Computed values

Calculations on HfTiYOx glass (Hf:Ti:Y = 50:30:20) with r2SCAN (remark: a learned potential made the glass) yield a total dielectric constant (electronic + ionic) of 20.3.
With r2SCAN, we obtain for LaTiOx glass (La:Ti = 57:43) (remark: a learned potential made the glass) a total dielectric constant (electronic + ionic) of 24.3.
Calculations on Ge–As–Te glass (34 at.% Ge, 26 at.% As and 40 at.% Te) with a learned potential yield a density of 5.149 g cm⁻³, a total atom concentration of 32.57 atoms/nm³ and an average coordination number Z of 3.019.
With r2SCAN with HSE06's shift, we obtain for amorphous Ge49Ga10Se41 (remark: a learned potential made the glass; this method failed a lab check: Tauc gap, between like materials) a calculated Tauc bandgap E_g of 0.635 eV.
Calculations on zinc indium oxide glass (Zn0.72In0.28O1.14) with r2SCAN with HSE06's shift (remark: a learned potential made the glass) yield a real part of the refractive index at 633 nm of 2.167.
With r2SCAN with HSE06's shift, we obtain for ZrSiYOx glass (Zr:Si:Y = 63:29:8) (remark: a learned potential made the glass) a calculated Tauc bandgap E_g of 5.35 eV and a real part of the refractive index at 633 nm of 1.968.
With r2SCAN+rVV10, we obtain for HfTaLaOx glass (Hf:Ta:La = 54:37:9) (remark: a learned potential made the glass) a density of 8.579 g cm⁻³, an E of 115 GPa, an average cation coordination of 6.36, a mean nearest-neighbour bond distance of 2.112 Å and a formation energy per atom (E_form) of -3.47 eV atom⁻¹.
Calculations on AlSiLaOx glass (Al:Si:La = 50:39:11) with r2SCAN (remark: a learned potential made the glass) yield a calculated band gap E_g including band-tail states of 4.21 eV.
With r2SCAN with HSE06's shift, we obtain for amorphous Si56H29N15 at 2.368 g/cm³ (remark: a learned potential made the glass; this method failed a lab check: refractive index) a real part of the refractive index at 633 nm of 3.431.
With r2SCAN+rVV10, we obtain for Si-Mg-O-N glass (cation ratio Si:Mg = 60:40, N/(N+O) = 0.46) (remark: a learned potential made the glass) a density of 2.893 g cm⁻³, an E of 149 GPa, an average cation coordination of 4.29, a mean nearest-neighbour bond distance of 1.864 Å and a formation energy per atom (E_form) of -2.09 eV atom⁻¹.
Calculations on GaGeTe glass (atomic ratio Ga:Ge:Te = 30:20:50) with r2SCAN with HSE06's shift (remark: a learned potential made the glass) yield a real part of the refractive index at 1550 nm of 3.979.
With r2SCAN with HSE06's shift, we obtain for Ag–Ge–Te–S glass (5 at.% Ag, 9 at.% Ge, 66 at.% Te and 20 at.% S) (remark: a learned potential made the glass; this method failed a lab check: Tauc gap, between like materials) a calculated Tauc bandgap E_g of 0.536 eV.
Calculations on Ge–Sb–Te–Se glass (34 at.% Ge, 13 at.% Sb, 23 at.% Te and 30 at.% Se) with r2SCAN+rVV10 (remark: a learned potential made the glass) yield a density of 5.173 g cm⁻³, an E of 24.6 GPa, an average atomic coordination of 2.86, a mean nearest-neighbour bond distance of 2.621 Å and a formation energy per atom (E_form) of -0.0596 eV atom⁻¹.
With r2SCAN, we obtain for Ni–Al–W glass (46 at.% Ni, 29 at.% Al and 25 at.% W) (remark: a learned potential made the glass) a density of 10.35 g cm⁻³, an average atomic coordination of 12.4, a mean nearest-neighbour bond distance of 2.636 Å and a formation energy per atom (E_form) of -0.140 eV atom⁻¹.
With r2SCAN, we obtain for TaTiHfOx glass (Ta:Ti:Hf = 54:36:10) (remark: a learned potential made the glass) a total dielectric constant (electronic + ionic) of 22.3.
Calculations on indium tin gallium oxide glass (In0.45Sn0.34Ga0.21O1.67) with r2SCAN (remark: a learned potential made the glass) yield a total dielectric constant (electronic + ionic) of 14.9.
With r2SCAN with HSE06's shift, we obtain for hafnium titanium silicon oxide glass (Ti/(Hf+Ti+Si) = 0.23, Si/(Hf+Ti+Si) = 0.07) (remark: a learned potential made the glass) a calculated Tauc bandgap E_g of 4.33 eV and a real part of the refractive index at 633 nm of 2.126.
Calculations on amorphous As22Ge11Se42Te25 with r2SCAN with HSE06's shift (remark: a learned potential made the glass; this method failed a lab check: Tauc gap, between like materials) yield a calculated Tauc bandgap E_g of 1.24 eV.
Calculations on Ge–As–Se–S glass (14 at.% Ge, 7 at.% As, 23 at.% Se and 56 at.% S) with r2SCAN with HSE06's shift (remark: a learned potential made the glass; this method failed a lab check: Tauc gap, between like materials) yield a calculated Tauc bandgap E_g of 2.14 eV.
With r2SCAN+rVV10, we obtain for SnMgHfInOx glass (Sn:Mg:Hf:In = 54:25:16:5) (remark: a learned potential made the glass) a density of 6.533 g cm⁻³, an E of 133 GPa, an average cation coordination of 5.78, a mean nearest-neighbour bond distance of 2.078 Å and a formation energy per atom (E_form) of -2.33 eV atom⁻¹.
With r2SCAN+rVV10, we obtain for amorphous Al53Si39B8 oxynitride with 34% N (remark: a learned potential made the glass) a density of 2.871 g cm⁻³, an E of 162 GPa, an average cation coordination of 4.12, a mean nearest-neighbour bond distance of 1.755 Å and a formation energy per atom (E_form) of -2.35 eV atom⁻¹.
Calculations on Al-La-O-N glass (cation ratio Al:La = 70:30, N/(N+O) = 0.32) with r2SCAN with HSE06's shift (remark: a learned potential made the glass) yield a calculated Tauc bandgap E_g of 4.21 eV and a real part of the refractive index at 633 nm of 1.977.
Calculations on BSiLiOx glass (B:Si:Li = 61:26:13) with r2SCAN (remark: a learned potential made the glass) yield a total dielectric constant (electronic + ionic) of 4.04.
Calculations on SiC glass (atomic ratio Si:C = 62:38, 2.505 g/cc) with r2SCAN+rVV10 (remark: a learned potential made the glass) yield an E of 191 GPa, a mean nearest-neighbour bond distance of 2.040 Å, a formation energy per atom (E_form) of 0.254 eV atom⁻¹ and a mean normal stress (positive in compression) of -8.1 GPa.